Computed values

| Compound | Symmetry | Theory | Bulk modulus [GPa] |
|---|---|---|---|
| rhombohedral AgCr6Se8 | R-3 | DFT-PBEsol | 73 |
| orthorhombic FeV11 | Immm | DFT-PBEsol | 207 |